Simulation summary

According to PBE+D3(BJ), ZrSSe (P6̄m2) has a lattice constant a of 3.599 Å and a lattice constant c of 12.25 Å.